First-principles data

crystal, symmetry, method, ΔE (vs. Pcca phase) [meV/atom]
lithium hydrosulfide (LiHS), "Ama2, #40", DFT-PBE, 0.000